Calculated properties

Ga2O3 (gallium oxide) (Pnma) by HSE06 => calculated lowest direct bandgap 3.578 eV [experiment: Ga2O3 (β, C2/m): smallest direct gap 4.9 eV (ARPES)]
NaLaZr2O6 (Pmn21) by HSE06 => calculated lowest direct bandgap 5.400 eV, ΔE (vs. R3 phase) -15.20 meV per atom